Zn₁ on H-passivated diamond(111) (one H per top C atom) | r²SCAN+rVV10 (remark: this method missed its lab check on metal adatoms) | adsorption energy from the free atom (negative if bound): -0.141 eV
baddeleyite (zirconium dioxide), carbon-for-oxygen substitution complexed with a scandium-for-zirconium substitution, charge 0, spin 1/2, on the O site with 3 Zr at a mean 2.09 Å, about C1 symmetry, nucleus: Zr with 6 O at 2.11 to 2.29 Å and 1 C at 2.22 Å, 2.22 Å from the atom with the most spin | DFT-HSE06 (remark: this charge is never the stable one) | quadrupole coupling eQVzz/h of ⁹¹Zr: -35.6 MHz | field-gradient asymmetry η: 0.58 | net spin on the atom (in its Voronoi cell): 0.015 electrons | net s spin on the atom (in its PAW sphere): 0.003 electrons | net p spin on the atom (in its PAW sphere): 0.001 electrons | net d spin on the atom (in its PAW sphere): 0.006 electrons
CH2C(O)CHCHCHC* + O* → CH2C(O)CCHCHC* + OH* step on the (111) surface of Pt | harmonic transition-state theory on rev-vdW-DF2 (remark: this method missed its lab check on barriers) | log10 of the forward rate constant in s⁻¹ (200 °C, per site at unit coverages): 2.3 | log10 of the forward rate constant in s⁻¹ (300 °C, per site at unit coverages): 4.3 | log10 of the forward rate constant in s⁻¹ (400 °C, per site at unit coverages): 5.7 | log10 of the backward rate constant in s⁻¹ (300 °C, per site at unit coverages): 4.7
CH$_2$CCHNH* → CH$_2$CCHN* + H* step on a θ-CuAl$_2$(101) slab with mixed Al/Cu termination | harmonic transition-state theory on rev-vdW-DF2 (remark: this method missed its lab check on barriers; the surface itself rearranges) | log10 of the backward rate constant in s⁻¹ (300 °C, per site at unit coverages): -0.3
VSi2 (P6222), Br trapped at a vacancy of V, Br next to 4 V and 8 Si, one Si atom moved from its own site to a site of V, including the vacancy's formation, Br taken from HBr with release of H2, removed V referred to the pure element | RPBE on rescaled r²SCAN geometries (remark: not checked against measurements) | solution energy (without zero-point energy): 7.59 eV | solution energy (with zero-point energy from r2SCAN): 7.60 eV
reaction Mo(PhEt)2* → Mo(PhEt)* + PhEt* on Mo(110) precovered with 9.1 NH per nm², 1.75 nm² cell, PhEt: ethylbenzene | harmonic transition-state theory on rev-vdW-DF2 (remark: this method missed its lab check on clean surfaces' barriers; the program warned about an electronic state; the layer has a lower arrangement that the search missed; the path may rise further; only an estimate, as no saddle converged; may be too fast, as any rise to the separated fragments isn't counted) | log10 of the forward rate constant in s⁻¹ (200 °C): -2.3 | log10 of the forward rate constant in s⁻¹ (300 °C): 0.3 | log10 of the forward rate constant in s⁻¹ (400 °C): 2.2
a regular Si-O bond near the interface of Si4O5N2 on Si(001), 1.4 Å into the amorphous Si4O5N2 from interface 1, total charge 0, reaction: among the atoms of Si-O + HF, a step that breaks F-H and forms Si-F and O-H | r²SCAN+rVV10 (remark: one path at one site in one model; a more direct path may be much lower; not checked against measurements) | forward barrier: 1.71 eV | reverse barrier: 1.23 eV
amorphous In-Zn oxide (In:Zn = 1:3), O atom (bonded to 1 In and 3 Zn; 2.63 Å from the defect) at two interstitial H from a split H2 (charge 0; as one H on metal and a hydroxyl; the metals nearest to either H are Zn at 1.6 Å, Zn at 2.3 Å, Zn at 2.4 Å, Zn at 2.4 Å and Zn at 2.6 Å) | DFT-r2SCAN (remark: such values missed their lab check; a learned potential made the glass; the sign means little, as η is near 1) | quadrupole coupling C_Q of ¹⁷O: -1.87 MHz | field-gradient asymmetry η: 0.98
Ir(111) (clean), band of the skeletal bend at N bonded to two C, Hf and Ir (mixed with the skeletal bend at Hf bonded to three Ir and three N; the lower in wavenumber of 2 such; 2 modes per cell) at the reacting site after the step Hf(NMe2)4 → Hf(NMe2)3* + NMe2*, 1.0 nm² cell | DFT-PBEsol (remark: such values missed their lab check in r2SCAN+rVV10; the product may have lower forms) | harmonic wavenumber (intensity-weighted mean): 439 cm-1
the reactant complex of the gas-phase ligand exchange Hf(CH3)Cl3 + Al(CH3)3 → Hf(CH3)2Cl2 + Al(CH3)2Cl, singlet | r²SCAN-D4//ωB97X-D3(BJ) (remark: not checked against measurements) | enthalpy at 298 K relative to the separated reactants: -78.5 kJ/mol
iridium monosilicide (Pnma), Nb in solid solution, rich limits set by the pure elements or spontaneous vacancies, ignoring other compounds | DFT-r2SCAN (remark: this method missed its lab check; this route is in doubt) | equilibrium activation energy of diffusion by Ir vacancies, from its most stable site (Ir-rich): 5.67 eV | equilibrium activation energy of diffusion by Ir vacancies, from its most stable site (Si-rich): 3.30 eV
zinc-blende Ge$_{0.5}$Si$_{0.5}$, interstitial nitrogen, ordered model, charge +1 | DFT-PBEsol (remark: rough, as its electronic state depends on the k-points; rough, as an atom is too loosely held to be harmonic; the force constants are rough) | on-site force constant of N (softest direction): 2.1 eV/Å² | on-site force constant of N (intermediate direction): 19.7 eV/Å² | on-site force constant of N (stiffest direction): 31.8 eV/Å²
Sn substituting for Ga, with H added, near the a-HfO$_2$/a-InGaZnO$_4$ interface, 1.2 Å into the amorphous InGaZnO4 from interface 1 | HISS (remark: one site in one model; includes a wider rearrangement of the stack; an unsure charge correction; not checked against measurements) | binding energy (positive if bound) relative to a free H atom (charge +1 before and after): 0.91 eV | binding energy (positive if bound) relative to a free H atom (Fermi level at the VBM of amorphous InGaZnO4): 6.11 eV | binding energy (positive if bound) relative to a free H atom (Fermi level at mid-gap of amorphous InGaZnO4): 4.33 eV | binding energy (positive if bound) relative to a free H atom (Fermi level at the CBM of amorphous InGaZnO4): 2.55 eV
pristine TiN (100) facet, surface N atom (bonded to 5 Ti, and to Ni of the adsorbate; 0.1 Å below the adsorbate-free surface's top heavy atom) beside reacted NiCp2 (split into C5H5Ni (on N) and C5H5 (on Ti)), coverage 0.86 per nm² | RPBE ΔSCF on r²SCAN+rVV10 geometries (remark: its lab check passed, but had no case like this; other products may be lower) | core-level N 1s binding energy (from the Fermi level, calibrated to one measured line): 397.46 eV | core-level N 1s binding-energy shift (relative to the substrate's own line): 0.24 eV
fluorinated ZnO(10-10) surface of wurtzite, 11.9 F per nm², Al atom (in AlCl2; bonded to 2 Cl, and to F and O of the surface) of reacted AlCl3 (split into AlCl2 (on F and O) and Cl (on Zn)), coverage 0.75 per nm² | r²SCAN ΔSCF on r²SCAN+rVV10 geometries (remark: its lab check passed, but had no case like this; the surface is metastable, as it has a lower form; its calibration, in a metal, may not carry over; other products may be lower) | core-level Al 2p3/2 binding energy (from the vacuum level of the adsorbate-free surface, calibrated to one measured line): 81.26 eV
reaction chd* → cyclo[CH2CHCHCHCHCH]* + H* on Ru(0001) precovered with 1.3 hfac per nm², 1.59 nm² cell, chd: 1,3-cyclohexadiene, hfac: hexafluoroacetylacetonate | r²SCAN+rVV10//rev-vdW-DF2 (remark: the same calculation in rev-vdW-DF2 missed its lab check on clean surfaces' barriers; the clean surface's cell may differ in width) | energy of the transition state less that on the clean surface, both relative to the gas: -0.18 eV
aluminum oxide (R-3c), (01-12) cleavage with Sc replacing Al atoms at the fracture plane, corundum-type structure, 2.05 Sc per nm² or 1 per 2 primitive cells of the plane, neutral cell, cut between atomic planes 1.35 Å apart, with O outermost on both sides | DFT-r2SCAN (remark: on a k-mesh that may miss the band edges) | calculated band gap (at a rigid opening of 0.25 Å): 5.98 eV | calculated band gap (at a rigid opening of 0.4 Å): 5.74 eV | calculated band gap (at a rigid opening of 0.45 Å): 5.66 eV | calculated band gap (at a rigid opening of 0.65 Å): 5.37 eV | calculated band gap (at a rigid opening of 0.9 Å): 4.72 eV | calculated band gap (at a rigid opening of 1.4 Å): 3.77 eV
hydrogen interstitial (H_i) in amorphous In-Al oxide with In:Al = 2:1, mean over sites | DD-PBE0 + transition-state theory with r²SCAN prefactors (remark: a learned potential made the glass; not checked against measurements; only 6 of 12 sites gave a value; in r2SCAN it would probably ionise first at most sites; a larger cell would probably lower r2SCAN's barrier at some sites) | log10 of the lowest-barrier hop's rate per second (charge -1, from H on metal to a hydroxyl, at 100 °C): -1.0 | log10 of the lowest-barrier hop's rate per second (charge -1, from H on metal to a hydroxyl, at 250 °C): 3.1 | log10 of the lowest-barrier hop's rate per second (charge -1, from H on metal to a hydroxyl, at 400 °C): 5.3
first transition state (TS1) for aqueous Si-N scission in the SiCN model cluster Si(CH$_3$)(OH)$_2$-NHSiH$_3$ by H$_3$PO$_4$ in the presence of H$_3$O⁺, 3 further explicit waters, etchant at 1 mol/L, its parts already together, associative path; at this point: Si-O forms | ωB97M-V/SMD//B3LYP-D4 | Si-N Wiberg bond order (bond to the leaving group): 0.53 | intrinsic atomic orbital charge on the central Si: 1.77 e | intrinsic atomic orbital charge on the leaving N: -0.93 e | Si-O Wiberg bond order (forming bond): 0.15
a Ga dangling bond (backed by three N) with Zn in place of the Ga near the interface of SiO2 on the polar faces of Al0.25Ga0.75N, 0.6 Å into the Al0.25Ga0.75N from interface 1, the metal face, (0001), of Al0.25Ga0.75N against SiO2 | DFT-HSE06 (remark: one site in one model; a hybrid's energy for a metal is a doubtful reference; not checked against measurements) | passivation reaction energy (negative if exothermic) exchanging atoms with hcp Zn and α-Ga (Fermi level at mid-gap of Al0.25Ga0.75N): 0.50 eV
In_Si–H complex near the Si(001)/HfO$_2$ interface, 3.0 Å into the Si from interface 1, the upper (001) face of Si against HfO2 | TASK (remark: one site in one model; shallow levels aren't counted; its depth differs with its charge) | stable charge across the gap of Si: 1 e
bare (110) surface of rutile GeO$_2$, etch step COF2(g) → COF (on 1 O) + F (on 1 Ge) (COF2 breaking its C-F bond), 1.07 nm² cell | HSE06-D3(BJ)//r²SCAN+rVV10 (remark: not checked against measurements; sensitive to the slab's thickness) | activation barrier (from the adsorbed state): 0.84 eV | transition-state energy (relative to the separated reactants): 0.15 eV | reverse barrier: 1.65 eV | overall barrier (largest rise from any state to a later one): 0.84 eV
interfacial Si dangling bond with two Si and one Ge neighbours at SiO$_2$ on Si$_{0.75}$Ge$_{0.25}$(110) coherently strained to Si, 0.8 Å into the Si0.75Ge0.25 from interface 2, total charge 0, reaction: Si• + H2 → Si-H + H | DFT-HSE06 (remark: one path at one site in one model; this method missed its lab check) | reaction energy from separated reactants to separated products: 1.22 eV
aluminum antimonide (F-43m), interstitial silver | r²SCAN+rVV10 (remark: the guest may have taken a host atom's site; this charge state isn't settled) | distance from the Ag atom to its nearest neighbour, Al (charge -1): 2.53 Å
monoclinic hafnia, tin-for-hafnium substitution complexed with a tantalum-for-hafnium substitution, charge +1 | DFT-r2SCAN (remark: such values missed their lab check) | initial-state O 1s binding-energy shift from the perfect crystal (one atom 3.1 Å from the defect's centre, the lower in value of 2 sorts there): 0.31 eV | initial-state O 1s binding-energy shift from the perfect crystal (one atom 3.1 Å from the defect's centre, the higher in value of 2 sorts there): 0.41 eV | initial-state O 1s binding-energy shift from the perfect crystal (one atom 3.2 Å from the defect's centre): 0.22 eV | initial-state O 1s binding-energy shift from the perfect crystal (one atom 3.7 Å from the defect's centre): 0.51 eV | initial-state O 1s binding-energy shift from the perfect crystal (one atom 3.8 Å from the defect's centre): 0.27 eV
w-aluminum nitride, germanium-for-aluminum substitution complexed with a hafnium-for-aluminum substitution, charge +1, spin 1/2, about C1 symmetry, nucleus: N with 3 Al at 1.89 to 1.92 Å and 1 Ge at 1.91 Å, 1.91 Å from the atom with the most spin | PBEsol on HSE06 geometries (remark: this charge is never the stable one) | isotropic ¹⁴N hyperfine coupling a: 47.6 MHz | axial ¹⁴N hyperfine coupling b (A∥ = a + 2b): 4.36 MHz | quadrupole coupling eQVzz/h of ¹⁴N: 1.69 MHz | net spin on the atom (in its Voronoi cell): 0.101 electrons
bare (010) surface of NiSi (space group Pnma, b < a and b < c), S atom (bonded to 4 F, and to 2 Si of the surface) of intact adsorbed SF4, coverage 0.89 per nm² | r²SCAN ΔSCF on r²SCAN+rVV10 geometries (remark: not checked against measurements; the thin slab distorts; the surface is metastable, as it has a lower form; at best metastable, as a reacted form is lower) | core-level S 2p3/2 binding-energy shift (relative to S bonded to 4 F in gaseous SF4, after adding the adsorbate-free surface's work function): -5.73 eV | initial-state part of the S 2p3/2 shift (relative to S bonded to 4 F in gaseous SF4, after adding the adsorbate-free surface's work function): -1.34 eV | final-state (screening) part of the S 2p3/2 shift (relative to S bonded to 4 F in gaseous SF4, after adding the adsorbate-free surface's work function): -4.39 eV
aqueous-phase hydrolysis of the B–N linkage in the cluster B(OH)$_2$-NHBH$_2$ modelling boron nitride, 3 further explicit waters, in pure water, associative path | ωB97M-V/SMD//B3LYP-D4 (remark: this method missed its lab check) | Gibbs energy of the reactant complex relative to the separated reactants (25 °C): 14.8 kJ/mol | Gibbs energy of the second transition state relative to the separated reactants (3 H transfers, 25 °C): 101.2 kJ/mol | Gibbs energy of the second intermediate relative to the separated reactants (adduct, 25 °C): 65.9 kJ/mol
GaAl3P4 (P-43m), interstitial K, an ordered alloy, in the growth that favours it most, with chemical potentials relative to the elements of -0.66 eV for K | r²SCAN with HSE06 band edges (remark: a lower state may be missing; not checked against measurements) | formation energy with Fermi level at valence band top (charge +1): 2.93 eV | formation energy with Fermi level in mid gap: 4.08 eV
O-deficient, La-doped monoclinic Hf$_{0.25}$Zr$_{0.75}$O$_2$ (P21/c), 12.5% of cation sites holding La and 3.12% of O sites empty for charge neutrality, stress-free, one quasi-random Zr21Hf7La4O62 cell | DFT-HSE06 (remark: not checked against measurements) | calculated band gap (counting any defect levels): 5.20 eV
amorphous In-Zn oxide (In:Zn = 5:1), In atom (bonded to 6 O; 3.68 Å from the defect) at an O vacancy holding one H (charge +1; as H on metal; the missing O was bonded to 1 In and 2 Zn; nearest metals Zn at 1.8 Å, Zn at 1.9 Å, In at 2.0 Å, In at 3.2 Å and In at 3.7 Å) | DFT-r2SCAN (remark: not checked against measurements; a learned potential made the glass; without the cell's charged background, about 0.2 eV higher per unit of positive charge; with the core hole its sign may differ) | initial-state In 1s binding-energy shift (relative to its element's mean in the defect-free film): 0.15 eV | initial-state In 1s binding-energy shift (relative to the same atom without the defect): 0.06 eV
InAl3P4 (P-43m), C on Al's site, an ordered alloy | DFT-HSE06 (remark: a charge may not be stable; this method missed its lab check on levels) | emission width at 300 K (hole capture at charge 0): 0.54 eV